Calculated properties

Task: estimate the PET-OMat-S (machine-learned potential) result for cubic NiPt (Pm-3m) (P = 1.5 GPa).
Answer: ΔH relative to the CuPt structure type 47.39 meV/atom